[SevenNet-0 (machine-learned potential)] monoclinic Sr2In2O5 in C2/m, no. 12: lowest optical phonon at the zone centre (negative if imaginary) = 96.22 cm⁻¹
[MACE-MPA-0 (machine-learned potential)] monoclinic Sr2InSn in P2_1/m, no. 11: lowest optical phonon at the zone centre (negative if imaginary) = 44.71 cm⁻¹
[PET-OMAD-S (machine-learned potential)] orthorhombic Ba2TaAs3 in Cmcm, no. 63 (remark: doubtful: it relaxed to a cell whose proportions differ from the given one's by over 8%): lowest optical phonon at the zone centre (negative if imaginary) = 51.55 cm⁻¹
[PBEsol] LaTa2Ru3 in P4/mmm: lowest optical phonon at the zone centre (negative if imaginary) = 59.72 cm⁻¹
[PET-OMat-S (machine-learned potential)] hexagonal Sr2NiCu in P6_3/mmc, no. 194: lowest optical phonon at the zone centre (negative if imaginary) = 27.78 cm⁻¹
[PBEsol] tetragonal WRu3 in I4/mmm, no. 139: lowest optical phonon at the zone centre (negative if imaginary) = 116.5 cm⁻¹
[PBEsol] orthorhombic Hg3STe2 in Imm2, no. 44: lowest optical phonon at the zone centre (negative if imaginary) = 20.04 cm⁻¹
[SevenNet-l3i5 (machine-learned potential)] Ag3Sn4 in C2/m: lowest optical phonon at the zone centre (negative if imaginary) = 34.65 cm⁻¹
[PBEsol] Hf4Rh3Zn in I4/mmm: lowest optical phonon at the zone centre (negative if imaginary) = 46.97 cm⁻¹
[MACE-MPA-0 (machine-learned potential)] Pd3Au4 in Immm: lowest optical phonon at the zone centre (negative if imaginary) = 45.20 cm⁻¹
[PBEsol] tetragonal SrMgPdGe2 in I-4m2, no. 119: lowest optical phonon at the zone centre (negative if imaginary) = 87.52 cm⁻¹
[MEAM (force field)] orthorhombic VNi3 in Pmmn, no. 59: lowest optical phonon at the zone centre (negative if imaginary) = 158.6 cm⁻¹
[PBEsol] tetragonal HfPd2Ag in P4/mmm, no. 123: lowest optical phonon at the zone centre (negative if imaginary) = 101.2 cm⁻¹
[MACE-MPA-0 (machine-learned potential)] Sr4Sb2O in I4mm (remark: doubtful): lowest optical phonon at the zone centre (negative if imaginary) = 63.97 cm⁻¹
[PBEsol] La2AgSi3 in P-6m2: lowest optical phonon at the zone centre (negative if imaginary) = 103.4 cm⁻¹
[r2SCAN] trigonal Ir2CoAl in P3m1, no. 156 (remark: doubtful): lowest optical phonon at the zone centre (negative if imaginary) = 77.42 cm⁻¹
[PET-OMAD-S (machine-learned potential)] RbScHgBr6 in P312: lowest optical phonon at the zone centre (negative if imaginary) = 23.17 cm⁻¹
[SevenNet-l3i5 (machine-learned potential)] tetragonal CoNi4Cu in P4/mmm, no. 123: lowest optical phonon at the zone centre (negative if imaginary) = 101.1 cm⁻¹
[EAM (force field)] tetragonal Co2PdNi2 in I4/mmm, no. 139: lowest optical phonon at the zone centre (negative if imaginary) = 105.0 cm⁻¹
[PBEsol] tetragonal ScZrInGa in P4mm, no. 99: lowest optical phonon at the zone centre (negative if imaginary) = 95.41 cm⁻¹
[PBEsol] monoclinic Y6As5Bi in C2/m, no. 12: lowest optical phonon at the zone centre (negative if imaginary) = 79.89 cm⁻¹
[PBEsol] orthorhombic Sn2Ge3SeTe4 in Imm2, no. 44: lowest optical phonon at the zone centre (negative if imaginary) = -36.38 cm⁻¹
[PBEsol] tetragonal V3Cu2 in I4/mmm, no. 139: lowest optical phonon at the zone centre (negative if imaginary) = 151.5 cm⁻¹
[PBEsol] tetragonal InAl8 in I4/mmm, no. 139: lowest optical phonon at the zone centre (negative if imaginary) = 83.58 cm⁻¹